Calculated properties

orthorhombic YTaN2O (space group Ima2) | GGA-PBEsol | conduction-band effective mass: 0.44 m_0
monoclinic ordered In0.4Al0.6P (space group C2) | GGA-PBEsol (remark: doubtful) | conduction-band effective mass: 0.34 m_0
triclinic Se3S (space group P1) | HSE03 | conduction-band effective mass: 0.69 m_0
CdMg2ZnTe4 (space group Pmm2) | mTASK | conduction-band effective mass: 0.22 m_0